{"formula": "bare Cu(111)", "case": "Cl atom (bonded to 3 Cu of the surface; one of 2 alike) of reacted SOCl2 (split into OS (on Cu) and 2 × Cl (on Cu)), coverage 1.14 per nm²", "xc": "r2SCAN+rVV10", "remark": "other products may be lower", "minimum adsorbate–substrate bond length d(Cl–Cu) [angstrom]": 2.34, "longest Cl–Cu(surf) bond length [angstrom]": 2.37, "height along the surface normal, measured from the adsorbate-free slab's topmost heavy atom [angstrom]": 1.9}